Computed values

According to r2SCAN+rVV10//rev-vdW-DF2, the AlCl3 adsorbate on the RhAl(110) slab with mixed Al–Rh termination and a pre-existing Cl adlayer of 5.9 atoms/nm² (supercell area of 1.01 nm²) (remark: the same calculation in rev-vdW-DF2 missed its lab check on clean surfaces; an adsorbed state may be short-lived) has a surface binding energy of the adsorbate, Eb (negative if bound) of -1.15 eV.
According to RPBE-D3//r2SCAN+rVV10, EtOH adsorbed on bare α-Al2O3(1-102) (coverage 0.82 per nm², intact) has an adsorption energy, negative when adsorption is favourable of -1.66 eV.
At the RPBE//rev-vdW-DF2 level, I adatom on Si-terminated tetragonal MoSi2(112) at a PF3 precoverage of 4.0 nm⁻² (supercell area of 1.24 nm²) (remark: the same calculation in rev-vdW-DF2 missed its lab check on clean surfaces; the layer rearranges into a lower form than its reference; an adsorbed state may be short-lived; the layer has a lower arrangement that the search missed; the search may have missed a lower arrangement of the layer) shows a surface binding energy of the adsorbate, Eb (negative if bound) of -2.15 eV.
At the optB88-vdW//rev-vdW-DF2 level, the Cl adatom on N(CH3)2-precovered, Si-terminated Mo3Si(110) (3.7 N(CH3)2 per nm²) (supercell area of 1.35 nm²) (remark: the same calculation in rev-vdW-DF2 missed its lab check on clean surfaces; the layer rearranges into a higher form than its reference, and a lower one may exist; the search may have missed a lower arrangement of the layer) shows a surface binding energy of the adsorbate, Eb (negative if bound) of -3.42 eV and a coverage-induced change in adsorption energy from the clean surface (positive if weaker) of -0.10 eV.
According to rev-vdW-DF2//r2SCAN+rVV10, PH3 on the clean SrO-terminated tetragonal SrTiO3(001) surface (intact molecule, surface coverage 0.83 nm^-2) (remark: not checked against measurements; the real surface's reconstruction is left out) has an adsorption energy, negative when adsorption is favourable of -0.35 eV.
According to r2SCAN+rVV10//rev-vdW-DF2, Ru(Me-amd)2(CO)2 adsorbed on Al-terminated RuAl(100) precovered with 1.9 CH3CH(CH2)CH3 per nm² (1.61 nm² cell, Me-amd: N,N'-dimethylacetamidinate) (remark: the same calculation in rev-vdW-DF2 missed its lab check on clean surfaces) has a surface binding energy of the adsorbate, Eb (negative if bound) of -2.61 eV and a coverage-induced change in adsorption energy from the clean surface (positive if weaker) of -0.37 eV.
According to optB88-vdW//rev-vdW-DF2, AlH3(N(CH3)3) adsorbed on Al-terminated Al3Ta(110) precovered with 17.2 Al per nm² (supercell area of 1.4 nm²) (remark: the same calculation in rev-vdW-DF2 missed its lab check on clean surfaces) has a surface binding energy of the adsorbate, Eb (negative if bound) of -0.74 eV and a coverage-induced change in adsorption energy from the clean surface (positive if weaker) of 0.79 eV.
At the ωB97M-V//r2SCAN+rVV10 level, atomic N adsorbed on GaN(0001), with three Cl for every four top Ga atoms (adsorbate loading of 0.95 per nm²) (remark: not checked against measurements; the slab has an unscreened polarization field; at best metastable, as a reacted form is lower in r2SCAN+rVV10; a bond of the surface opens) shows an adsorption energy, negative when adsorption is favourable of -1.55 eV and an adsorption energy per half N2 molecule consumed, free N2 as reference of 3.46 eV.
At the r2SCAN+rVV10//rev-vdW-DF2 level, CHCNH2 adsorbed on θ-CuAl2(101) (Al/Cu-terminated) (remark: the same calculation in rev-vdW-DF2 missed its lab check) shows a surface binding energy of the adsorbate, Eb (negative if bound) of -2.75 eV and an E_form (ref. CH4(g), NH3(g), H2(g)) of 2.84 eV.
According to r2SCAN+rVV10//rev-vdW-DF2, CH3CH(CH3)OH(ads) on F-precovered Rh(111) with an F areal density of 9.9 × 10^14 cm⁻² (supercell area of 1.01 nm²) (remark: the same calculation in rev-vdW-DF2 missed its lab check on clean surfaces; the slab's lower magnetic state isn't used) has a surface binding energy of the adsorbate, Eb (negative if bound) of -1.87 eV and a coverage-induced change in adsorption energy from the clean surface (positive if weaker) of -0.84 eV.
According to rev-vdW-DF2//r2SCAN+rVV10, SF6 on clean GaAs(110) (intact molecule, surface coverage 0.74 nm^-2) (remark: the same calculation in r2SCAN+rVV10 missed its lab check; at best metastable, as a reacted form is lower in r2SCAN+rVV10) has an adsorption energy, negative when adsorption is favourable of -0.20 eV.
At the HSE06-D3//r2SCAN+rVV10 level, SF6 adsorbed on bare β-Si3N4(0001) (coverage 0.67 per nm², intact) (remark: not checked against measurements; the surface is metastable, as it has a lower form; at best metastable, as a reacted form is lower in r2SCAN+rVV10) shows an adsorption energy, negative when adsorption is favourable of -0.35 eV.